Calculated properties

r²SCAN predicts that Ag2B2SeTe3 (C2) (biaxially strained by +1.5% in the (001) plane) has a strain energy of 2.732 meV/atom and an average in-plane stress (σ_xx + σ_yy)/2 (tensile > 0) of 1.250 GPa.